{"formula": "gaseous Ti(OEt)2", "case": "name: diethoxotitanium", "xc": "ωB97M-V//ωB97X-D3(BJ)", "remark": "not checked against measurements", "IE_v [eV]": 6.44, "adiabatic ionization potential [eV]": 6.23, "vertical electron affinity [eV]": 0.52, "electron affinity (adiabatic) [eV]": 0.61, "first VDE of the corresponding monoanion [eV]": 0.61}
{"formula": "LuPd2Si2", "sg": "I4/mmm", "xc": "r²SCAN", "cell parameter a [Å]": 4.073, "c-axis length [Å]": 9.946}
{"formula": "Al0.67Sc0.33N:Ga (16.7 cat%), layered hexagonal structure with the layers fixed flat", "case": "Al24Sc16Ga8N48 SQS supercell, one configuration, coherent with wurtzite (0001) at +1% biaxial strain", "xc": "HSE06 on r2SCAN+rVV10 geometries", "remark": "not checked against measurements", "anion-aligned VBM shift from the wurtzite film [eV]": 1.18, "conduction band offset (this phase's CBM minus the wurtzite film's, aligned on the anions) [eV]": -0.44}
{"formula": "reaction [HfCl(OH)3(H2O)2] + Cl⁻ + H⁺ ⇌ [HfCl2(OH)2(H2O)2] + H2O in aqueous solution", "xc": "DLPNO-CCSD(T)/CBS//B3LYP-D4 plus ωB97M-V/SMD solvation with no outer waters and a literature proton hydration energy", "remark": "not checked against measurements, and ωB97M-V/SMD's mean absolute error on binding constants is 8.1 log units", "log_10 K (25 °C)": 9.1}
{"formula": "the reaction CCCHCHCCC* → CCHCHCC* + C2* on Mo(110)", "xc": "harmonic transition-state theory on r2SCAN+rVV10//rev-vdW-DF2", "remark": "the same calculation in rev-vdW-DF2 missed its lab check on barriers; the saddle has no imaginary mode on a rigid slab", "lg(k_fwd/s⁻¹) at 200 °C": 1.5, "lg(k_fwd/s⁻¹) at 300 °C": 3.5, "lg(k_fwd/s⁻¹) at 400 °C": 5.0, "base-10 logarithm of the per-site reverse rate constant in s⁻¹ at 300 °C and unit coverages": -1.7}
{"formula": "gaseous TiH(NHMe)3", "case": "name: hydridotris(methylamido)titanium", "xc": "PBE0-D3(BJ)//ωB97X-D3(BJ)", "remark": "not checked against measurements", "IE_v [eV]": 8.32, "first adiabatic ionization energy (cation relaxes to a rearranged structure) [eV]": 6.17, "electron affinity (adiabatic) [eV]": 0.31, "first VDE of the corresponding monoanion [eV]": 0.87}
{"formula": "non-crystalline In–Ga–Zn oxide with [In]:[Ga]:[Zn] = 4:1:1", "case": "O atom (bonded to 3 In and 1 Ga; 3.41 Å from the defect) at interstitial H (charge -1; as H on metal; nearest metals In at 1.8 Å, In at 2.0 Å, In at 2.4 Å, In at 3.2 Å and In at 3.6 Å)", "xc": "HSE06 on r2SCAN geometries", "remark": "such values missed their lab check; a learned potential made the glass; the structure isn't a minimum in HSE06; usually not the lowest form at this charge; includes a lasting rearrangement of the glass", "oxygen-17 quadrupolar coupling C_Q [MHz]": 1.94}
{"formula": "gaseous Mo(NtBu)2(NH2)", "case": "name: amidobis(tert-butylimido)molybdenum", "xc": "PBE0-D3(BJ)//ωB97X-D3(BJ)", "remark": "not checked against measurements", "IE_v [eV]": 7.03, "adiabatic ionization potential [eV]": 6.54, "vertical electron affinity [eV]": 0.76, "electron affinity (adiabatic) [eV]": 0.98, "first VDE of the corresponding monoanion [eV]": 0.97}
{"formula": "OH- and H-passivated Si(100)-2×1 (one of each per dimer, OH lining one side of the row and H the other)", "case": "surface O atom (bonded to Si; accepting an H bond from N, accepting an H bond from O; level with the adsorbate-free surface's top heavy atom) beside reacted Sn(NMe2)4 (split into C6H19N3Sn (with H from the slab, on Si) and C2H6N (on Si)), adsorbate coverage of 0.85 per nm²", "xc": "r2SCAN ΔSCF on r2SCAN+rVV10 geometries", "remark": "its lab check passed, but had no case like this; other products may be lower", "O 1s binding energy (referenced to the vacuum level of the adsorbate-free surface, calibrated to one measured line) [eV]": 533.57}
{"formula": "amorphous InGaZnO4 (cooled at 3 K/ps)", "case": "In atom (bonded to 5 O; 2.79 Å from the defect) at an O vacancy holding one H (charge +1; as H on metal; the missing O was bonded to 2 In, 1 Ga and 1 Zn; nearest metals In at 2.1 Å, Zn at 2.2 Å, Ga at 2.2 Å, In at 2.8 Å and Ga at 3.3 Å)", "xc": "r²SCAN", "remark": "such values missed their lab check, which had only other elements; a learned potential made the glass; includes a lasting rearrangement of the glass", "¹¹⁵In NQCC (C_Q) [MHz]": -310, "EFG tensor asymmetry": 0.23}
{"formula": "gas-phase DEA reaction BCl2Br + e⁻ → BClBr + Cl⁻", "xc": "ωB97M-V//ωB97X-D3(BJ)", "remark": "not checked against measurements", "Eth (thermochemical, 0 K) [eV]": 1.56}
{"formula": "4H-SiC", "case": "Sn at the C position (Sn_C), 4H polytype, +2 charge state at the carbon h site", "xc": "PBEsol", "remark": "rough, as its electronic state depends on the k-points; the force constants are rough; sensitive to a small gap between the defect's levels", "Sn–Si stretching force constant for the nearest Si atom [eV/Å²]": 16.8, "bond-stretching force constant between tin and each of its 2nd to 4th closest silicon atoms [eV/Å²]": 10.8}
{"formula": "amorphous SiO2 with 2.1 OSiMe3 and 2.1 OH per nm²", "case": "surface Si atom (bonded to O and 2 C, and to O of the adsorbate; 1.3 Å below the adsorbate-free surface's top heavy atom) beside reacted acetic acid (turned into C3H7O2 (with CH3 from the slab, on Si)), adsorbate coverage of 0.69 per nm²", "xc": "r2SCAN+rVV10", "remark": "one small patch, and a learned potential made the glass; the surface is metastable, as it has a lower form; other products may be lower", "silicon–oxygen bond length [Å]": 1.65, "silicon–carbon bond length [Å]": 1.85, "Si–O bond length to the adsorbate [Å]": 1.64}
{"formula": "reaction H2O2 + Ge(OH)3(SGeH3) → Ge(OH)3(OOH) + SH(GeH3) in aqueous solution", "case": "1 molar in pure water, molecules treated as undissociated, explicit solvent omitted", "xc": "PBE0-D3(BJ)/SMD//B3LYP-D4", "remark": "checked against only a few measurements", "free energy of reaction ΔGr (T = 25 °C) [kJ mol⁻¹]": 31.0}
{"formula": "ZrO2:Pb (Pca2₁, 3.12% cation-site substitution, 1.56% of O sites vacant for charge balance)", "case": "fully relaxed Zr31PbO63 supercell, one special quasi-random structure", "xc": "HSE06", "remark": "not checked against measurements", "calculated bandgap (counting any defect levels) [eV]": 4.21}
{"formula": "single niobium adatom on one pseudomorphic layer of Nb on Ta(110)", "xc": "PBEsol", "remark": "the same calculation in r2SCAN+rVV10 missed its lab check on metal adatoms; functionals disagree on its spin; the added element's arrangement is assumed", "ΔE_ads from the free atom (negative = exothermic) [eV]": -6.117}